Crystal; Space group; System; Theory; Remark; Total spin moment ms of the cell [μ_B]; Largest on-site spin moment [μ_B]
trigonal TiSi5C6; P3m1; Sc on the Ti site, 1-in-4 replacement; SCAN; -; 1; 0.253
trigonal Mg6S5Se; P3m1; As on the Se site, 1-in-4 replacement; DFT (PBE); doubtful: the moment doesn't fit the electron count, so bands are partly filled on this k-mesh; 0.778; 0.436